Calculated properties

We ran PET-OMAD-S (machine-learned potential) on lanthanum tantalate (C2/c) (on the lattice of YTaO4) and found that its VRH shear modulus G is 50.37 GPa, its VRH-averaged elastic modulus E is 137.9 GPa, its νH is 0.369, its longitudinal sound velocity vl (polycrystalline) is 5.246 km s⁻¹, its polycrystalline shear wave velocity is 2.393 km s⁻¹ and its Debye temperature (elastic) is 350.0 K.
Experiment gives unstrained GeSe (orthorhombic, Pnma) a band gap of 1.16 eV. We ran LDA (VWN) on alpha-GeSe (Pnma) (+1.5% uniaxial strain along [001], other dimensions held) and found that its theoretical band gap Eg is 0.8 eV.
When Ge2Sc2Te5 (Cm) is calculated with vdW-DF (remark: doubtful), the conduction-band effective mass is 1.30 mₑ.
We ran MACE-MPA-0 (machine-learned potential) on AuCsO2 (P63/mmc) and found that its atomic volume is 18 A^3/atom.